Calculated properties

With MACE-MPA-0 (machine-learned potential), we obtain for UPtSb (P63/mmc) an average volume per atom of 20.9 Å^3/atom.
With r2SCAN+D3(BJ), we obtain for Ga3PAs2 (#119) an average volume per atom of 21.8 Å^3/atom.